Relaxed structures from a DFT study of these cases:
- C on Si's site with added H near the interface of SiO2 on 4H-SiC(11-20)
- C on Si's site near the interface of SiO2 on 4H-SiC(11-20)

They can include metastable forms and reference structures, such as a clean host or a free molecule. Learned potentials proposed many of the starting structures, and made any amorphous part.

A periodic cell (C81H5O57Si105, net moment 1 μB), relaxed in r2SCAN:
248
Lattice="10.6618 0 0 0 10.0772 0 0.455 0.5969 26.1351" pbc="T T T"
C 8.104 2.118 0.517
Si 2.805 0.158 0.616
C 2.825 2.081 0.585
C 4.551 7.082 0.65
C 6.418 9.524 0.611
Si 8.12 0.215 0.708
Si 4.572 5.192 0.713
C 10.049 7.226 0.736
Si 6.343 7.629 0.654
C 1.085 9.518 0.75
Si 1.022 2.639 0.772
Si 6.331 2.729 0.765
C 0.935 4.535 0.772
C 6.338 4.601 0.807
Si 9.921 5.357 0.777
Si 1.173 7.674 0.885
Si 9.023 2.736 2.133
Si 0.128 0.178 2.22
Si 5.449 0.156 2.158
Si 3.7 2.674 2.185
C 3.687 4.558 2.235
C 7.27 7.114 2.213
Si 3.72 7.718 2.245
Si 9.047 7.777 2.228
C 3.676 9.622 2.19
C 9.016 9.665 2.222
C 5.464 2.045 2.254
C 0.121 2.062 2.262
C 9.029 4.627 2.26
Si 1.914 5.169 2.283
Si 7.25 5.23 2.3
C 1.984 7.039 2.366
Si 2.804 0.175 3.746
C 2.798 2.067 3.74
C 8.137 2.096 3.715
C 6.359 9.624 3.72
Si 8.13 0.203 3.754
Si 1.016 2.688 3.794
Si 6.354 2.69 3.78
C 1.021 4.57 3.813
C 6.353 4.58 3.806
Si 4.581 5.207 3.779
Si 9.914 5.221 3.799
C 4.614 7.107 3.769
C 9.918 7.122 3.776
Si 1.038 7.727 3.819
Si 6.381 7.74 3.758
C 1.03 9.617 3.76
Si 0.138 0.177 5.307
Si 5.468 0.176 5.283
C 0.134 2.068 5.325
C 5.469 2.069 5.313
Si 3.69 2.692 5.295
Si 9.022 2.702 5.288
C 3.693 4.582 5.316
C 9.024 4.589 5.323
Si 1.919 5.212 5.335
Si 7.247 5.217 5.33
C 1.926 7.108 5.343
C 7.256 7.114 5.301
Si 3.703 7.733 5.306
Si 9.027 7.743 5.31
C 3.692 9.622 5.29
C 9.017 9.634 5.294
Si 2.804 0.178 6.839
Si 8.132 0.182 6.836
C 2.803 2.073 6.839
C 8.133 2.076 6.833
C 4.589 7.111 6.839
C 9.919 7.116 6.845
Si 6.363 7.738 6.836
C 1.026 9.626 6.848
C 6.355 9.627 6.828
Si 1.025 2.697 6.864
Si 6.355 2.697 6.855
C 1.031 4.585 6.869
C 6.361 4.586 6.861
Si 4.586 5.216 6.856
Si 9.918 5.22 6.853
Si 1.034 7.737 6.865
C 5.467 2.075 8.395
C 10.799 2.077 8.408
Si 3.691 2.698 8.386
Si 9.022 2.7 8.381
C 3.701 4.586 8.396
C 9.032 4.588 8.382
Si 1.928 5.219 8.402
Si 7.254 5.22 8.392
C 1.924 7.115 8.395
C 7.254 7.116 8.369
Si 3.699 7.737 8.377
Si 9.028 7.74 8.379
C 3.689 9.626 8.379
C 9.02 9.629 8.375
Si 5.465 10.258 8.379
Si 10.798 10.26 8.391
C 2.803 2.075 9.924
C 8.129 2.074 9.918
Si 6.352 2.699 9.942
C 1.051 4.59 9.945
C 6.37 4.585 9.93
Si 4.599 5.217 9.937
Si 9.933 5.219 9.908
C 4.592 7.112 9.901
C 9.927 7.114 9.91
Si 1.037 7.742 9.93
Si 6.366 7.743 9.904
C 1.02 9.634 9.933
C 6.347 9.634 9.919
Si 2.8 10.258 9.927
Si 8.126 10.257 9.912
Si 1.03 2.703 9.954
C 9.044 4.581 11.426
C 7.275 7.114 11.414
Si 3.707 7.731 11.435
Si 9.041 7.746 11.442
C 9.012 9.633 11.446
C 5.464 2.092 11.499
C 10.789 2.092 11.517
Si 3.688 2.698 11.467
Si 9.015 2.697 11.451
C 3.739 4.58 11.494
Si 1.957 5.226 11.484
Si 7.274 5.226 11.458
C 1.931 7.121 11.461
C 3.68 9.624 11.468
Si 5.451 10.261 11.478
Si 10.788 10.27 11.475
Si 9.949 5.249 12.916
C 4.633 7.06 12.91
C 8.089 2.042 12.979
C 2.763 2.059 12.969
C 1.08 4.633 13.042
C 9.948 7.124 12.984
Si 6.382 7.708 12.951
Si 1.059 7.762 13.007
C 0.996 9.642 13.02
C 6.31 9.612 12.998
Si 8.067 10.221 12.974
Si 2.78 10.257 13.017
Si 1.037 2.739 13.069
Si 6.349 2.71 13.068
C 6.495 4.635 13.102
Si 4.644 5.191 13.063
C 7.503 5.37 14.032
Si 8.923 2.771 14.411
C 8.863 4.673 14.386
C 7.284 6.861 14.379
Si 3.823 7.706 14.404
Si 3.623 2.619 14.504
C 2.029 7.227 14.533
Si 8.943 7.684 14.478
C 8.942 9.536 14.458
C 3.722 9.552 14.505
Si 10.655 10.21 14.505
C 5.429 2.075 14.637
C 10.674 2.062 14.575
C 3.718 4.532 14.621
Si 1.976 5.345 14.589
Si 5.52 10.114 14.683
H 8.42 9.879 15.359
H 2.925 2.128 15.71
O 6.25 9.104 15.731
O 5.718 2.956 15.788
O 0.825 5.035 15.751
Si 9.908 5.385 15.75
O 9.644 6.967 15.848
O 4.583 7.225 15.758
O 3.013 9.522 15.811
O 0.519 9.492 15.877
O 0.331 2.406 16.015
O 8.425 2.365 15.964
Si 6.247 7.226 16.008
Si 1.757 8.436 15.959
Si 4.987 4.451 16.052
O 6.174 5.494 16.267
Si 9.671 2.68 16.922
O 9.527 4.448 17.197
O 1.615 7.618 17.343
O 4.128 4.41 17.441
O 6.995 7.444 17.481
H 9.873 4.773 18.045
O 9.681 2.153 18.394
Si 1.717 7.763 18.944
Si 7.133 8.144 18.91
Si 4.478 4.155 18.979
O 8.585 8.904 18.999
O 5.808 9.078 19.123
O 3.308 7.922 19.224
O 4.111 2.637 19.334
O 6.052 4.313 19.329
O 0.624 8.89 19.379
O 3.519 10.312 19.682
O 1.353 6.417 19.795
Si 4.369 8.972 19.847
O 3.639 5.134 19.934
Si 9.273 2.105 19.972
Si 9.822 9.192 20.017
O 7.72 2.448 20.148
O 7.164 7.148 20.191
Si 3.271 1.676 20.285
O 1.709 2.085 20.252
O 9.697 0.658 20.474
Si 6.808 3.697 20.625
O 10.124 3.21 20.772
Si 2.406 5.673 20.807
O 7.699 4.868 21.275
Si 0.956 2.996 21.352
O 9.715 8.384 21.401
O 4.61 8.615 21.404
O 1.62 4.453 21.501
Si 7.146 6.352 21.592
O 5.762 3.239 21.744
O 3.693 1.718 21.841
O 2.994 6.618 21.987
O 5.631 6.319 22.178
Si 4.393 7.347 22.38
Si 4.986 2.187 22.674
O 8.097 6.973 22.747
O 0.995 2.269 22.805
Si 8.975 8.328 22.831
O 5.914 0.919 22.977
O 7.987 9.564 23.133
Si 7.199 0.658 23.922
O 8.088 2.021 23.92
O 4.389 7.879 23.901
O 4.537 2.887 24.045
O 10.045 3.771 24.05
O 10.126 8.262 23.972
Si 0.857 3.121 24.177
O 2.227 4.003 24.339
O 7.595 4.558 24.428
Si 8.645 3.3 24.745
Si 3.642 3.66 25.127
Si 3.958 8.348 25.375
Si 10.302 8.977 25.405
O 6.476 10.476 25.378
O 4.318 5.093 25.527
Si 7.769 5.795 25.497
O 7.449 7.42 25.457
O 0.968 9.955 25.521
O 3.871 9.989 25.474
O 9.149 10.113 25.52
O 0.756 2.448 25.648
H 6.017 2.885 25.736
O 9.379 5.654 25.673
O 2.47 7.742 25.701
H 1.918 5.527 26.037

A periodic cell (C81H5O57Si105, charge -1), relaxed in r2SCAN:
248
Lattice="10.6618 0 0 0 10.0772 0 0.455 0.5969 26.1351" pbc="T T T"
C 8.11 2.119 0.523
Si 2.812 0.158 0.62
C 2.832 2.08 0.587
C 6.425 9.526 0.616
Si 8.126 0.216 0.714
Si 4.577 5.193 0.719
C 4.556 7.082 0.658
C 10.056 7.227 0.741
Si 6.347 7.63 0.659
Si 1.027 2.638 0.767
Si 6.338 2.731 0.769
C 0.94 4.535 0.771
C 6.343 4.603 0.811
Si 9.926 5.358 0.78
C 1.091 9.519 0.753
Si 1.178 7.675 0.89
Si 9.029 2.736 2.136
Si 0.134 0.178 2.224
Si 5.456 0.157 2.163
Si 3.705 2.674 2.188
C 3.692 4.558 2.239
C 7.277 7.115 2.216
Si 9.053 7.778 2.232
C 3.682 9.623 2.194
C 9.022 9.665 2.227
C 5.47 2.045 2.257
C 0.128 2.063 2.261
C 9.035 4.627 2.262
Si 1.919 5.169 2.284
Si 7.256 5.231 2.304
Si 3.726 7.719 2.25
C 1.99 7.039 2.37
C 2.803 2.067 3.741
C 8.143 2.096 3.717
C 6.365 9.624 3.723
Si 2.81 0.175 3.75
Si 8.136 0.203 3.759
Si 1.021 2.688 3.795
Si 6.36 2.69 3.784
C 1.026 4.57 3.813
C 6.359 4.58 3.808
Si 4.587 5.207 3.783
Si 9.919 5.221 3.802
C 4.62 7.107 3.773
C 9.924 7.123 3.779
Si 1.045 7.727 3.824
Si 6.388 7.74 3.764
C 1.036 9.617 3.761
Si 0.143 0.177 5.311
Si 5.474 0.176 5.289
C 0.139 2.068 5.324
C 5.474 2.069 5.315
Si 3.695 2.692 5.298
Si 9.027 2.702 5.292
C 3.699 4.583 5.317
C 9.03 4.589 5.322
Si 1.925 5.212 5.338
Si 7.253 5.217 5.334
C 1.932 7.108 5.344
C 7.263 7.114 5.305
Si 3.71 7.733 5.311
Si 9.034 7.743 5.315
C 3.698 9.622 5.292
C 9.023 9.634 5.296
Si 2.81 0.178 6.844
Si 8.138 0.182 6.842
C 2.808 2.073 6.838
C 8.138 2.076 6.832
C 4.595 7.111 6.841
C 9.925 7.116 6.845
Si 6.37 7.738 6.845
C 1.031 9.626 6.848
C 6.361 9.626 6.831
Si 1.03 2.697 6.867
Si 6.36 2.696 6.86
C 1.037 4.585 6.866
C 6.367 4.586 6.862
Si 4.592 5.216 6.86
Si 9.924 5.22 6.855
Si 1.04 7.738 6.87
C 5.472 2.074 8.395
C 10.804 2.078 8.406
Si 3.696 2.698 8.39
Si 9.027 2.701 8.384
C 3.707 4.587 8.395
C 9.038 4.588 8.376
Si 1.934 5.219 8.405
Si 7.261 5.219 8.398
C 1.931 7.115 8.395
C 7.259 7.115 8.375
Si 3.706 7.737 8.383
Si 9.035 7.74 8.386
C 3.695 9.626 8.379
C 9.025 9.629 8.375
Si 5.471 10.257 8.387
Si 10.802 10.26 8.396
C 2.808 2.075 9.921
C 8.135 2.074 9.914
Si 6.359 2.696 9.95
C 1.058 4.591 9.938
C 6.376 4.584 9.929
Si 4.606 5.217 9.943
Si 9.939 5.22 9.908
C 4.599 7.112 9.902
C 9.933 7.115 9.909
Si 1.042 7.742 9.935
Si 6.374 7.742 9.921
C 1.025 9.635 9.932
C 6.353 9.632 9.923
Si 2.805 10.258 9.932
Si 8.131 10.257 9.921
Si 1.034 2.704 9.96
C 9.054 4.585 11.413
C 7.282 7.114 11.429
Si 3.71 7.731 11.44
C 9.015 9.631 11.446
C 5.469 2.084 11.499
C 10.795 2.094 11.513
Si 3.695 2.699 11.468
Si 9.019 2.699 11.456
C 3.747 4.58 11.491
Si 1.964 5.225 11.485
Si 7.283 5.221 11.458
C 1.934 7.121 11.459
Si 9.049 7.746 11.453
C 3.683 9.624 11.466
Si 5.457 10.255 11.49
Si 10.789 10.273 11.482
Si 9.969 5.247 12.918
C 4.638 7.061 12.91
C 8.098 2.036 12.972
C 2.768 2.068 12.96
C 1.093 4.635 13.028
C 9.944 7.124 12.981
Si 6.393 7.69 12.988
Si 1.05 7.767 13.008
C 0.995 9.645 13.018
C 6.315 9.607 13.009
Si 8.074 10.215 12.987
Si 2.775 10.267 13.013
Si 1.037 2.74 13.08
Si 6.363 2.713 13.067
C 6.504 4.626 13.067
Si 4.657 5.19 13.068
C 7.439 5.245 14.248
C 8.958 4.66 14.346
Si 8.955 2.768 14.407
C 7.26 6.857 14.448
Si 3.81 7.731 14.387
Si 3.619 2.634 14.5
C 2.028 7.242 14.519
Si 8.948 7.64 14.517
C 8.944 9.509 14.463
C 3.717 9.578 14.493
Si 10.65 10.209 14.519
C 10.696 2.049 14.582
C 5.428 2.107 14.642
C 3.71 4.548 14.619
Si 1.97 5.357 14.585
Si 5.513 10.139 14.69
H 7.034 4.854 15.16
H 8.427 9.871 15.361
H 2.917 2.137 15.699
O 5.696 3.008 15.796
O 0.879 5.044 15.754
Si 9.93 5.315 15.847
O 9.67 6.926 15.849
O 4.547 7.29 15.757
O 6.226 9.145 15.756
O 2.994 9.548 15.788
O 8.43 2.35 15.925
O 0.51 9.478 15.884
O 0.317 2.409 16.001
Si 1.755 8.438 15.956
Si 4.891 4.464 16.109
Si 6.202 7.273 16.052
O 5.99 5.571 16.462
Si 9.649 2.805 16.918
O 9.538 4.425 17.159
O 1.648 7.632 17.348
O 4.01 4.313 17.475
O 6.981 7.514 17.501
O 9.642 2.084 18.333
Si 1.722 7.769 18.949
Si 7.127 8.185 18.933
Si 4.436 4.112 19.004
O 8.579 8.932 19.025
O 3.325 7.909 19.232
O 5.799 9.123 19.163
O 6.006 4.339 19.336
O 4.168 2.575 19.379
O 0.632 8.908 19.374
O 1.355 6.456 19.838
O 3.458 10.284 19.76
Si 9.266 2.118 19.898
Si 4.359 8.971 19.873
O 3.576 5.055 19.976
Si 9.834 9.225 20.014
O 7.708 2.458 20.112
O 7.139 7.186 20.215
Si 3.264 1.671 20.325
O 1.724 2.14 20.262
O 9.7 0.688 20.473
Si 6.807 3.706 20.596
O 10.097 3.212 20.744
Si 2.371 5.67 20.836
Si 0.913 3.022 21.343
O 7.694 4.876 21.259
O 9.735 8.415 21.406
O 4.611 8.599 21.428
O 1.545 4.489 21.556
Si 7.152 6.355 21.589
O 5.783 3.238 21.744
O 3.687 1.729 21.884
O 3.006 6.592 22.016
O 5.647 6.31 22.208
Si 4.401 7.327 22.394
Si 5.002 2.199 22.676
O 8.117 6.971 22.742
O 0.969 2.274 22.795
Si 8.987 8.331 22.823
O 5.92 0.924 22.986
O 7.991 9.557 23.15
Si 7.205 0.658 23.924
O 8.1 2.018 23.932
O 4.399 7.868 23.917
O 10.132 8.262 23.977
O 4.569 2.901 24.056
O 10.052 3.784 24.069
Si 0.861 3.12 24.167
O 2.239 3.992 24.338
O 7.599 4.556 24.435
Si 8.652 3.301 24.749
Si 3.653 3.659 25.127
Si 3.965 8.345 25.381
Si 10.309 8.976 25.406
O 6.483 10.479 25.384
O 4.319 5.095 25.536
Si 7.772 5.798 25.498
O 7.449 7.422 25.461
O 0.977 9.952 25.525
O 3.878 9.986 25.48
O 9.159 10.114 25.529
O 0.765 2.445 25.642
H 6.025 2.886 25.742
O 9.381 5.663 25.678
O 2.476 7.741 25.709
H 1.921 5.527 26.036

A periodic cell (C81H5O57Si105, charge -1), relaxed in r2SCAN:
248
Lattice="10.6618 0 0 0 10.0772 0 0.455 0.5969 26.1351" pbc="T T T"
C 8.109 2.122 0.518
Si 2.81 0.163 0.618
C 2.829 2.086 0.583
C 4.554 7.087 0.647
C 6.423 9.528 0.612
Si 8.125 0.219 0.711
Si 4.576 5.196 0.714
C 10.055 7.23 0.737
Si 6.347 7.633 0.657
Si 1.026 2.643 0.769
Si 6.335 2.734 0.767
C 0.939 4.54 0.771
C 6.342 4.606 0.808
Si 9.925 5.361 0.78
C 1.09 9.522 0.75
Si 1.179 7.678 0.886
Si 9.027 2.74 2.137
Si 0.133 0.182 2.223
Si 5.454 0.161 2.162
Si 3.704 2.679 2.187
C 3.692 4.563 2.234
C 7.275 7.118 2.213
Si 3.725 7.722 2.246
Si 9.052 7.781 2.232
C 3.68 9.627 2.19
C 9.021 9.669 2.223
C 5.468 2.049 2.254
C 0.127 2.066 2.26
C 9.034 4.631 2.261
Si 1.918 5.173 2.286
Si 7.255 5.234 2.304
C 1.989 7.043 2.366
Si 2.809 0.179 3.75
C 2.802 2.071 3.739
C 8.141 2.1 3.715
C 6.364 9.628 3.72
Si 8.135 0.207 3.758
Si 1.02 2.692 3.797
Si 6.358 2.695 3.785
C 1.026 4.574 3.813
C 6.358 4.585 3.807
Si 4.586 5.211 3.783
Si 9.918 5.224 3.804
C 4.618 7.111 3.768
C 9.922 7.126 3.777
Si 1.044 7.73 3.823
Si 6.386 7.744 3.763
C 1.035 9.62 3.76
Si 0.142 0.181 5.312
Si 5.473 0.181 5.288
C 0.138 2.072 5.324
C 5.473 2.074 5.314
Si 3.695 2.697 5.3
Si 9.025 2.706 5.294
C 3.699 4.587 5.316
C 9.029 4.593 5.323
Si 1.924 5.215 5.341
Si 7.252 5.221 5.339
C 1.931 7.111 5.343
C 7.261 7.118 5.301
Si 3.709 7.736 5.311
Si 9.032 7.746 5.316
C 3.697 9.626 5.29
C 9.022 9.638 5.294
Si 2.808 0.182 6.844
Si 8.136 0.187 6.842
C 2.807 2.077 6.838
C 8.136 2.08 6.833
C 4.594 7.115 6.839
C 9.924 7.12 6.846
Si 6.369 7.741 6.843
C 1.03 9.629 6.848
C 6.359 9.631 6.828
Si 1.03 2.701 6.87
Si 6.358 2.705 6.863
C 1.037 4.589 6.869
C 6.368 4.592 6.864
Si 4.594 5.218 6.865
Si 9.921 5.222 6.861
Si 1.038 7.74 6.871
Si 5.47 0.191 8.384
C 5.473 2.083 8.398
C 10.802 2.08 8.407
Si 3.698 2.704 8.392
Si 9.024 2.706 8.389
C 3.709 4.591 8.399
C 9.036 4.593 8.38
Si 1.937 5.22 8.411
Si 7.255 5.22 8.421
C 1.929 7.117 8.396
C 7.258 7.12 8.368
Si 3.705 7.738 8.383
Si 9.031 7.741 8.386
C 3.693 9.629 8.379
C 9.023 9.631 8.375
Si 10.799 10.264 8.396
C 2.804 2.076 9.921
C 8.13 2.075 9.916
C 1.056 4.592 9.941
Si 9.934 5.212 9.916
C 4.596 7.114 9.901
C 9.931 7.113 9.913
Si 1.039 7.741 9.935
Si 6.369 7.745 9.908
C 1.022 9.634 9.933
C 6.348 9.638 9.915
Si 2.801 10.261 9.93
Si 8.125 10.264 9.915
Si 1.031 2.706 9.962
Si 6.36 2.729 9.956
C 6.395 4.605 9.958
Si 4.626 5.215 9.951
C 9.071 4.562 11.415
C 7.274 7.135 11.411
Si 3.71 7.727 11.437
Si 9.038 7.75 11.443
C 9.015 9.637 11.445
C 5.459 2.092 11.494
C 10.794 2.088 11.519
Si 3.689 2.703 11.468
Si 9.019 2.7 11.452
C 3.733 4.581 11.489
Si 1.955 5.221 11.491
C 1.934 7.12 11.462
C 3.68 9.621 11.466
Si 5.448 10.271 11.473
Si 10.791 10.275 11.479
Si 7.332 5.255 11.61
Si 9.907 5.24 12.937
C 4.639 7.053 12.909
Si 6.382 7.729 12.939
C 8.084 2.049 12.973
C 2.761 2.058 12.966
C 1.077 4.639 13.039
C 9.961 7.123 12.991
Si 1.067 7.762 13.008
C 1 9.64 13.023
C 6.302 9.626 12.993
Si 8.058 10.24 12.964
Si 2.782 10.259 13.016
Si 1.031 2.745 13.079
Si 6.334 2.71 13.074
C 6.432 4.59 13.105
Si 4.639 5.17 13.066
C 7.607 5.433 13.786
Si 8.917 2.764 14.425
C 8.886 4.662 14.385
C 7.287 6.857 14.351
Si 3.834 7.697 14.399
Si 8.894 7.712 14.383
Si 3.617 2.615 14.503
C 2.041 7.222 14.532
C 3.726 9.545 14.502
C 8.936 9.546 14.454
Si 10.653 10.217 14.503
C 5.42 2.052 14.642
C 10.679 2.056 14.588
C 3.7 4.528 14.625
Si 1.959 5.335 14.587
Si 5.522 10.117 14.688
H 8.406 9.894 15.347
H 2.912 2.119 15.703
O 6.259 9.097 15.722
O 5.692 2.932 15.802
O 0.819 5.079 15.754
O 4.587 7.222 15.762
O 3.002 9.537 15.812
O 8.421 2.294 15.945
Si 9.869 5.202 15.851
O 9.58 6.921 15.921
Si 1.782 8.428 15.942
O 0.482 9.412 15.861
O 0.311 2.399 16.018
Si 4.988 4.44 16.031
Si 6.258 7.189 15.979
O 6.185 5.475 16.224
H 10.083 7.474 16.546
Si 9.634 2.744 16.937
O 9.523 4.373 17.204
O 1.525 7.615 17.335
O 4.145 4.433 17.436
O 7.012 7.415 17.462
O 9.636 2.023 18.351
Si 1.705 7.782 18.938
Si 7.151 8.104 18.892
Si 4.481 4.2 18.975
O 8.615 8.846 18.975
O 3.3 7.976 19.139
O 5.834 9.049 19.107
O 6.053 4.33 19.338
O 4.058 2.709 19.369
O 0.627 8.922 19.38
O 3.604 10.349 19.658
O 1.366 6.47 19.836
Si 4.386 8.971 19.809
Si 9.261 2.09 19.917
O 3.668 5.224 19.913
Si 9.818 9.195 20.018
O 7.712 2.448 20.138
O 7.166 7.135 20.195
Si 3.275 1.681 20.291
O 1.696 2.004 20.268
O 9.639 0.645 20.492
Si 6.816 3.698 20.618
O 10.121 3.179 20.74
Si 2.414 5.678 20.803
Si 0.944 2.97 21.321
O 7.699 4.858 21.301
O 1.651 4.414 21.441
O 9.723 8.377 21.401
O 4.582 8.584 21.367
Si 7.153 6.344 21.597
O 5.763 3.237 21.737
O 3.695 1.71 21.851
O 2.993 6.588 22.02
O 5.64 6.324 22.194
Si 4.39 7.338 22.376
Si 4.991 2.189 22.67
O 0.987 2.28 22.798
O 8.103 6.974 22.751
Si 8.981 8.328 22.828
O 5.92 0.921 22.979
O 7.994 9.563 23.137
Si 7.206 0.66 23.921
O 8.095 2.023 23.924
O 4.389 7.901 23.89
O 4.545 2.891 24.044
O 10.131 8.266 23.973
O 10.048 3.782 24.054
Si 0.861 3.129 24.167
O 2.234 4.008 24.331
O 7.598 4.561 24.432
Si 8.65 3.304 24.747
Si 3.647 3.664 25.123
Si 3.963 8.355 25.37
Si 10.307 8.98 25.406
O 6.482 10.479 25.378
O 4.323 5.097 25.526
Si 7.773 5.8 25.499
O 7.452 7.424 25.458
O 0.972 9.959 25.522
O 3.876 9.995 25.474
O 9.154 10.117 25.522
O 0.764 2.454 25.64
H 6.023 2.89 25.737
O 9.383 5.662 25.675
O 2.475 7.748 25.699
H 1.922 5.532 26.036

A periodic cell (C81H5O57Si105, charge -1), relaxed in r2SCAN:
248
Lattice="10.6618 0 0 0 10.0772 0 0.455 0.5969 26.1351" pbc="T T T"
C 8.109 2.119 0.519
Si 2.81 0.159 0.622
C 2.828 2.082 0.588
C 6.423 9.526 0.611
Si 8.126 0.216 0.711
Si 4.576 5.192 0.716
C 4.555 7.082 0.652
C 10.055 7.227 0.736
Si 6.347 7.63 0.657
Si 1.024 2.639 0.771
Si 6.335 2.73 0.768
C 0.939 4.535 0.772
C 6.342 4.602 0.809
Si 9.926 5.358 0.78
C 1.09 9.518 0.752
Si 1.178 7.675 0.887
Si 9.027 2.736 2.138
Si 0.133 0.177 2.225
Si 5.455 0.157 2.163
Si 3.704 2.675 2.189
C 3.692 4.559 2.236
C 7.276 7.115 2.213
Si 3.726 7.718 2.249
Si 9.053 7.777 2.231
C 3.681 9.623 2.193
C 9.021 9.665 2.224
C 5.469 2.045 2.256
C 0.126 2.062 2.262
C 9.034 4.627 2.261
Si 1.919 5.168 2.287
Si 7.255 5.23 2.305
C 1.989 7.039 2.367
C 2.803 2.067 3.742
C 8.142 2.095 3.716
C 6.365 9.624 3.721
Si 2.81 0.174 3.752
Si 8.136 0.202 3.759
Si 1.021 2.687 3.799
Si 6.359 2.69 3.786
C 1.027 4.569 3.814
C 6.359 4.58 3.808
Si 4.588 5.206 3.785
Si 9.919 5.22 3.803
C 4.62 7.106 3.77
C 9.924 7.122 3.776
Si 1.045 7.726 3.824
Si 6.388 7.739 3.763
C 1.036 9.616 3.761
Si 0.144 0.176 5.313
Si 5.475 0.176 5.29
C 0.14 2.067 5.326
C 5.475 2.069 5.315
Si 3.697 2.691 5.302
Si 9.027 2.701 5.295
C 3.701 4.582 5.318
C 9.031 4.588 5.322
Si 1.926 5.21 5.341
Si 7.254 5.216 5.339
C 1.933 7.106 5.343
C 7.263 7.113 5.301
Si 3.711 7.731 5.312
Si 9.034 7.741 5.315
C 3.699 9.621 5.292
C 9.024 9.633 5.295
Si 2.811 0.176 6.847
Si 8.139 0.181 6.843
C 2.81 2.071 6.842
C 8.139 2.075 6.833
C 4.597 7.109 6.84
C 9.927 7.114 6.843
Si 6.372 7.735 6.844
C 1.032 9.624 6.849
C 6.362 9.625 6.829
Si 1.032 2.696 6.871
Si 6.361 2.699 6.864
C 1.04 4.583 6.869
C 6.371 4.587 6.866
Si 4.597 5.212 6.866
Si 9.924 5.217 6.859
Si 1.041 7.734 6.871
C 5.476 2.077 8.4
C 10.805 2.074 8.41
Si 3.701 2.698 8.395
Si 9.027 2.701 8.387
C 3.713 4.585 8.401
C 9.04 4.586 8.377
Si 1.94 5.214 8.41
Si 7.259 5.215 8.422
C 1.933 7.111 8.394
C 7.262 7.114 8.367
Si 3.708 7.732 8.384
Si 9.035 7.735 8.385
C 3.697 9.623 8.382
C 9.027 9.625 8.375
Si 5.473 10.262 8.386
Si 10.803 10.257 8.398
C 2.806 2.068 9.927
C 8.134 2.067 9.914
C 1.061 4.586 9.94
Si 9.938 5.208 9.911
C 4.601 7.107 9.9
C 9.935 7.108 9.908
Si 1.042 7.734 9.934
Si 6.376 7.737 9.907
C 1.027 9.627 9.934
C 6.352 9.631 9.916
Si 2.805 10.251 9.933
Si 8.13 10.256 9.918
Si 1.034 2.701 9.964
Si 6.366 2.725 9.953
C 6.402 4.599 9.963
Si 4.634 5.208 9.951
Si 9.025 2.694 11.446
C 9.081 4.554 11.408
C 7.281 7.131 11.407
Si 3.715 7.718 11.435
Si 9.049 7.741 11.45
C 9.021 9.631 11.446
C 5.459 2.08 11.492
C 10.802 2.08 11.525
Si 3.691 2.694 11.47
C 3.737 4.57 11.49
Si 1.961 5.217 11.487
C 1.941 7.114 11.458
C 3.686 9.613 11.472
Si 5.455 10.257 11.474
Si 10.796 10.265 11.483
Si 7.35 5.256 11.624
Si 9.925 5.242 12.926
C 4.645 7.041 12.905
Si 6.398 7.713 12.94
C 2.772 2.047 12.983
C 8.083 2.035 12.966
Si 6.345 2.704 13.045
C 1.093 4.629 13.033
C 9.967 7.12 12.974
Si 1.065 7.752 13.006
C 1.005 9.636 13.025
C 6.313 9.613 12.994
Si 2.784 10.238 13.025
Si 8.079 10.217 12.979
Si 1.03 2.741 13.088
C 6.432 4.575 13.109
Si 4.651 5.165 13.05
C 7.618 5.432 13.772
C 7.303 6.861 14.339
Si 8.928 2.799 14.383
C 8.901 4.664 14.362
Si 3.833 7.67 14.401
Si 3.608 2.606 14.515
C 2.041 7.211 14.531
Si 8.967 7.659 14.476
C 3.732 9.518 14.514
C 8.953 9.523 14.46
Si 10.656 10.211 14.515
C 5.427 2.013 14.622
C 10.653 2.056 14.597
C 3.709 4.516 14.633
Si 1.936 5.332 14.593
Si 5.525 10.064 14.671
H 8.442 9.869 15.366
H 2.921 2.11 15.728
O 0.82 5.032 15.748
O 4.619 7.141 15.741
O 6.252 9.073 15.731
O 5.763 2.922 15.824
Si 9.868 5.329 15.838
O 9.643 6.946 15.839
O 3.043 9.475 15.83
O 8.334 2.401 15.929
O 0.544 9.486 15.874
O 10.904 2.396 16.032
H 6.742 2.864 16.027
Si 4.929 4.587 16.045
Si 6.303 7.199 15.967
Si 1.759 8.411 15.956
O 6.245 5.438 16.233
Si 9.591 2.838 16.931
O 9.492 4.45 17.175
O 1.623 7.599 17.344
O 4.142 4.429 17.449
O 6.986 7.403 17.475
O 9.54 2.097 18.333
Si 1.713 7.76 18.94
Si 7.147 8.106 18.896
Si 4.482 4.18 18.998
O 8.589 8.873 18.988
O 5.826 9.05 19.117
O 3.307 7.939 19.212
O 4.063 2.677 19.342
O 6.06 4.296 19.331
O 0.629 8.898 19.368
O 3.585 10.331 19.666
O 1.365 6.445 19.837
Si 4.386 8.963 19.835
Si 9.253 2.103 19.917
O 3.67 5.191 19.936
Si 9.824 9.197 19.997
O 7.702 2.424 20.198
O 7.161 7.128 20.193
Si 3.268 1.67 20.287
O 1.697 2.023 20.261
O 9.685 0.659 20.446
Si 6.812 3.691 20.639
O 10.121 3.192 20.733
Si 2.413 5.676 20.814
Si 0.941 2.976 21.323
O 7.696 4.857 21.304
O 9.723 8.4 21.394
O 4.604 8.601 21.398
O 1.651 4.417 21.466
Si 7.157 6.348 21.598
O 5.736 3.258 21.745
O 3.692 1.71 21.845
O 3.003 6.592 22.021
O 5.646 6.324 22.2
Si 4.399 7.341 22.386
Si 4.982 2.19 22.673
O 8.114 6.978 22.745
O 0.981 2.276 22.796
Si 8.986 8.336 22.82
O 5.922 0.93 22.974
O 7.992 9.565 23.136
Si 7.205 0.662 23.92
O 8.096 2.024 23.925
O 4.395 7.891 23.903
O 10.134 8.271 23.968
O 4.536 2.878 24.052
O 10.049 3.781 24.056
Si 0.859 3.124 24.167
O 2.232 4.004 24.334
O 7.598 4.56 24.432
Si 8.651 3.304 24.749
Si 3.643 3.659 25.129
Si 3.964 8.351 25.378
Si 10.308 8.979 25.404
O 6.482 10.478 25.376
O 4.323 5.091 25.528
Si 7.772 5.797 25.5
O 7.451 7.421 25.458
O 0.974 9.956 25.523
O 3.877 9.991 25.479
O 9.155 10.116 25.522
O 0.762 2.45 25.641
H 6.023 2.887 25.739
O 9.382 5.659 25.676
O 2.476 7.745 25.702
H 1.921 5.528 26.037
